Computed values

LaZn3Ge (I4mm); BEEF-vdW; E_f: -0.47 eV/atom
orthorhombic Zr4Zn3AgIn4 (Imm2); r2SCAN meta-GGA; E_f: -0.33 eV/atom
Au4InPd7 (P-43m); SevenNet-0 (machine-learned potential); E_f: 0.19 eV/atom
tetragonal InB4P4Sb (I-4); MS0; E_f: -0.13 eV/atom